DFT results

Crystal & Space group & System & Functional & Work function [eV] & expt. \\
\hline
orthorhombic AlTi$_2$O$_5$(023) surface & Cmcm, orthorhombic & - & r2SCAN & 3.60 & - \\
hexagonal HfFeGe(10$\bar{1}$1) surface & P$\bar{6}$2m, hexagonal & - & r2SCAN & 3.58 & - \\
BiThTe & P4/nmm & (001) surface & r2SCAN+rVV10 & 3.76 & - \\
orthorhombic Y$_3$CTe(011) surface & Cmcm, orthorhombic & - & r2SCAN & 3.05 & - \\
L21 Ni$_2$MnIn(110) surface & - & - & r2SCAN & 4.52 & - \\
tetragonal SrGa$_2$Al$_2$(001) surface & I4/mmm, tetragonal & - & r2SCAN & 2.90 & - \\
CaCu5-type LaNi$_5$(20$\bar{2}$1) surface & P6/mmm, hexagonal & - & r2SCAN & 3.70 & LaNi5 (phase not stated): work function = 3.47 eV (1200 to 1450 K, thermionic, at maximum emission current, thermionic emission) \\
rhombohedral Ti$_5$Al$_2$CN$_2$(01$\bar{1}$8) surface & R$\bar{3}$m, rhombohedral & - & r2SCAN & 3.26 & - \\
CsCl-type ZrZn(110) surface & - & - & r2SCAN+rVV10 & 4.16 & - \\
YPd2Ge & Pnma & (201) surface & r2SCAN & 3.92 & - \\
hexagonal MoN(10$\bar{1}$1) surface & P6$_3$/mmc, hexagonal & - & r2SCAN & 4.55 & MoN (phase not stated): work function = 5.33 eV (capacitor top electrode material) \\
Hf2Ga & I4/mcm & (112) surface & r2SCAN & 3.65 & - \\
monoclinic Ti$_5$O$_2$(112) surface & C2/c, monoclinic & - & r2SCAN & 3.87 & - \\
tetragonal HfNi$_4$P$_2$(111) surface & P4$_2$/mnm, tetragonal & treated as non-magnetic & r2SCAN & 4.20 & - \\
tetragonal Rh$_8$Ir(211) surface & I4/mmm, tetragonal & - & r2SCAN & 4.70 & - \\
Sc3Co2Ge3 & Cmcm & (170) surface, no spin & PBEsol & 3.66 & - \\
orthorhombic La$_4$SiO$_2$(010) surface & Cmcm, orthorhombic & - & r2SCAN & 2.59 & - \\
orthorhombic Zr$_2$Ga$_3$(120) surface & Fdd2, orthorhombic & - & r2SCAN+rVV10 & 4.40 & - \\
EuGe2-type CaSi$_2$(10$\bar{1}$1) surface & - & - & r2SCAN+rVV10 & 3.64 & - \\
orthorhombic YPdAu$_2$(100) surface & Pmmn, orthorhombic & - & r2SCAN & 3.99 & - \\
orthorhombic SrNi$_2$P$_2$(116) surface & Immm, orthorhombic & treated as non-magnetic & r2SCAN & 3.48 & - \\
SrPd2Au4 & I4/mmm & (312) surface & r2SCAN & 3.99 & - \\
hexagonal LaPd$_5$(10$\bar{1}$2) surface & P6/mmm, hexagonal & - & PBEsol & 4.26 & - \\
monoclinic Fe$_2$Pd$_5$(31$\bar{2}$) surface & C2/c, monoclinic & - & r2SCAN & 4.69 & - \\
Co19Si8B4 & C2 & (100) surface & r2SCAN & 4.81 & - \\
cubic Zr$_3$Al$_2$O(520) surface & P4$_1$32, cubic & - & r2SCAN & 3.58 & - \\
orthorhombic HfNb$_2$Mo(010) surface & Immm, orthorhombic & - & r2SCAN & 4.56 & - \\
NiRhB & Pnma & (001) surface, no spin & r2SCAN & 4.84 & - \\
orthorhombic Hf$_2$ZnN(010) surface & Cmcm, orthorhombic & - & r2SCAN+rVV10 & 4.73 & - \\
tetragonal FePd$_7$(112) surface & I4/mmm, tetragonal & - & r2SCAN & 4.78 & - \\
orthorhombic CaNbO$_3$(001) surface & Pnma, orthorhombic & - & PBEsol & 2.72 & - \\
MgAl2Si2 & P-3m1 & (10-11) surface & r2SCAN & 3.86 & - \\